| compound | space group | case | theory | calculated bandgap [eV] | experiment |
|---|---|---|---|---|---|
| rhombohedral Sc2InGaO6 | R3 | - | HSEsol | 5.32 | - |
| rhombohedral sodium niobate | R3m | biaxial ε_∥ = +0.8%, (0001) plane | GW (G₀W₀@PBEsol) | 3.93 | unstrained NaNbO3 (orthorhombic perovskite, Pbcm): band gap = 3.45 eV |